compound & symmetry & method & remark & magnetization M [μB per atom] \\
\hline
NaAgMgSiO₄ & Pc, #7 & r2SCAN+rVV10 & - & 0.00 \\
PbBi₂O₄ & P2₁, #4 & optB86b-vdW & - & 0.00 \\
Sc₂Rh₃Si₂ & Ibam, #72 & DFT-r2SCAN & - & 0.00 \\
Ca3CrO5 & P4/nmm & r2SCAN+U & the magnetic order is undecided & 0.00 \\
NiCu₂In₄Sn₂ & P3̄m1, #164 & DFT-PBEsol & - & 0.00 \\
GaHf₂AsS₂ & P4̄m2, #115 & DFT-r2SCAN & - & 0.00 \\
Li₂Mg₃Ge₂Se₈ & Pc, #7 & DFT-r2SCAN & - & 0.00 \\
Y₂AuAl & Fm3̄m, #225 & DFT-r2SCAN & - & 0.00 \\